Compound; Symmetry; experiment; Theory; Crystallographic density Dx [g/cm3]; Lattice constant a [Å]; c lattice constant [Å]; Mean Al-site bond distance (CN = 4) [Å]
wurtzite aluminium arsenide; No. 186; AlAs (zincblende, F-43m): density = 3.7 g/cm³ (298 K); PBEsol; 3.692; 4.009; 6.587; 2.460